PBEsol run on Mn3Si in Fm-3m (remark: doubtful) finished: density of electronic states g(E) within roughly 0.4 eV on either side of the Fermi level = 0.955 states/eV per atom, spin polarisation in the vicinity of the Fermi level = 66.13 %, largest local magnetic moment (spin contribution) = 2.190 μB [expt.: ordered moment = 1.72 μB (DO3, for Mn, B site)]
optPBE-vdW run on Cu4 La1 Pd8 in C2/m, gold atom occupying a palladium lattice site (Au_Pd) (12-fold site), 1 in 16 finished: density of electronic states g(E) within roughly 0.4 eV on either side of the Fermi level = 0.633 states/eV per atom
WC run on C1 N3 Nb4 Ta4 in P3m1, neutral nitrogen self-interstitial (Nᵢ), 48-atom cell finished: density of electronic states g(E) within roughly 0.4 eV on either side of the Fermi level = 0.428 states/eV per atom
HSE06 run on Ca2 Sn1 Zn1 in P4/mmm, neutral tin vacancy (V_Sn), 32-atom cell finished: density of electronic states g(E) within roughly 0.4 eV on either side of the Fermi level = 0.380 states/eV per atom
r2SCAN+SOC run on Al2 C5 Hf2 Si2 in R3m, lead atom occupying an aluminum lattice site (Pb_Al) (3-fold site), 1 in 8 finished: density of electronic states g(E) within roughly 0.4 eV on either side of the Fermi level = 0.203 states/eV per atom
PBEsol run on Mg6Ag5Sn in Immm finished: density of electronic states g(E) within roughly 0.4 eV on either side of the Fermi level = 0.269 states/eV per atom
LDA run on In3AlN2P2 in Cm finished: density of electronic states g(E) within roughly 0.4 eV on either side of the Fermi level = 0.073 states/eV per atom
HSE06 run on Al4 Cu3 Ru1 in P4/mmm, silicon atom occupying an aluminum lattice site (Si_Al), 1 in 16 finished: density of electronic states g(E) within roughly 0.4 eV on either side of the Fermi level = 0.259 states/eV per atom
r2SCAN run on TiVSi4 in C2/m, neutral Ti vacancy, 36-atom cell finished: density of electronic states g(E) within roughly 0.4 eV on either side of the Fermi level = 0.354 states/eV per atom
r2SCAN run on Co3 Ir2 in I4/mmm finished: density of electronic states g(E) within roughly 0.4 eV on either side of the Fermi level = 1.072 states/eV per atom, spin polarisation in the vicinity of the Fermi level = -42.54 %, largest local magnetic moment (spin contribution) = 2.064 μB
r2SCAN run on Cu2 Ir3 in R-3m finished: density of electronic states g(E) within roughly 0.4 eV on either side of the Fermi level = 0.854 states/eV per atom
r2SCAN run on Ca2LaAlN in P4/mmm, neutral Ca vacancy, 30-atom cell finished: density of electronic states g(E) within roughly 0.4 eV on either side of the Fermi level = 0.710 states/eV per atom
WC run on Au3Sb2 in P21/c, neutral Sb-on-Au antisite (4-fold site), 30-atom cell finished: density of electronic states g(E) within roughly 0.4 eV on either side of the Fermi level = 0.364 states/eV per atom
LDA run on O1 Pb3 Zr5 in P6₃/mcm finished: density of electronic states g(E) within roughly 0.4 eV on either side of the Fermi level = 0.551 states/eV per atom
TASK run on Hf3 Te2 in I4/mmm finished: density of electronic states g(E) within roughly 0.4 eV on either side of the Fermi level = 0.419 states/eV per atom
optB88-vdW run on Sc3RuGa3Ge2 in P31m, W substituting for Sc, 1 in 9 finished: density of electronic states g(E) within roughly 0.4 eV on either side of the Fermi level = 0.365 states/eV per atom
rMS-RPBEl run on Al2 Au1 Zr1 in P4/mmm finished: density of electronic states g(E) within roughly 0.4 eV on either side of the Fermi level = 0.392 states/eV per atom
optB88-vdW run on Hf2NbTe6 in C2/m finished: density of electronic states g(E) within roughly 0.4 eV on either side of the Fermi level = 0.506 states/eV per atom
TM run on Sr2MgRh4As3 in C222, Au substituting for Rh (site 2 of 3), 1 in 12 finished: density of electronic states g(E) within roughly 0.4 eV on either side of the Fermi level = 0.590 states/eV per atom
PBEsol run on Hf2Se3Te in C2/m, neutral Se vacancy (site 1 of 3), 24-atom cell finished: density of electronic states g(E) within roughly 0.4 eV on either side of the Fermi level = 0.363 states/eV per atom
HSE06 run on Ga4 Ir2 Sc1 in R-3m finished: density of electronic states g(E) within roughly 0.4 eV on either side of the Fermi level = 0.347 states/eV per atom
r2SCAN run on C2 Ti2 W1 in R3m, molybdenum atom occupying a tungsten lattice site (Mo_W), 25% Mo finished: density of electronic states g(E) within roughly 0.4 eV on either side of the Fermi level = 0.299 states/eV per atom
r2SCAN+SOC run on delafossite PdCoO₂, calcium atom occupying a palladium lattice site (Ca_Pd), 1 in 7 finished: density of electronic states g(E) within roughly 0.4 eV on either side of the Fermi level = 0.188 states/eV per atom
PBEsol run on Al3 Cu1 Rh2 in P2/m (remark: doubtful: the cells may differ in a second way, such as a distortion that only some of them made, so their differences needn't come from the stated change) finished: density of electronic states g(E) within roughly 0.4 eV on either side of the Fermi level = 0.385 states/eV per atom
HSEsol run on Ag1 La1 Zn2 in Fm-3m finished: density of electronic states g(E) within roughly 0.4 eV on either side of the Fermi level = 0.376 states/eV per atom
HSE06 run on Ag1 Mo5 Nb1 Pt1 in Pmm2, neutral molybdenum on the silver site (Mo_Ag), 32-atom cell finished: density of electronic states g(E) within roughly 0.4 eV on either side of the Fermi level = 0.729 states/eV per atom
vdW-DF3-opt1 run on Cu1 Hf4 Zn3 in P4/mmm, neutral hafnium vacancy (V_Hf) (14-fold site), 32-atom cell finished: density of electronic states g(E) within roughly 0.4 eV on either side of the Fermi level = 0.767 states/eV per atom
r2SCAN run on NbMo3Se4Te4 in P3m1, In substituting for Mo (next to 6 Se), 1 in 9 finished: density of electronic states g(E) within roughly 0.4 eV on either side of the Fermi level = 0.472 states/eV per atom
HISS run on Cu3 Ga4 Ir1 Sr2 in P-4m2, neutral gallium self-interstitial (Gaᵢ), 30-atom cell finished: density of electronic states g(E) within roughly 0.4 eV on either side of the Fermi level = 0.319 states/eV per atom
LAK run on P3 Sc4 Te1 in P6₃/mmc finished: density of electronic states g(E) within roughly 0.4 eV on either side of the Fermi level = 0.267 states/eV per atom
HSE06 run on Fe2 La1 N1 P1 in Cmcm finished: density of electronic states g(E) within roughly 0.4 eV on either side of the Fermi level = 0.368 states/eV per atom
HSE06 run on BaFeRhP2 in I-4m2, neutral Fe-on-Rh antisite, 25-atom cell finished: density of electronic states g(E) within roughly 0.4 eV on either side of the Fermi level = 0.252 states/eV per atom